formula, symmetry, case, functional, result
(0 0 1)-oriented LaMnCoGe2 surface, I-4m2, "top layer a half-occupied layer of La, then Ge", r²SCAN, μ_loc (topmost Mn atoms) 3.51 μ_B; μ_loc (topmost Co atoms) 1.72 μ_B
(1 1 0)-oriented inverse spinel NiIn2S4 surface, Imma, "top layer a half-occupied layer of In, then S", r²SCAN, μ_loc (topmost Ni atoms) 0.86 μ_B